r2SCAN run on ZrTiGaC (Pm, #6), 2 + 2 superlattice finished: mean Zr–neighbor distance (3 nearest neighbors) = 2.277 Å, mean Ti–neighbor distance (3 nearest neighbors) = 2.135 Å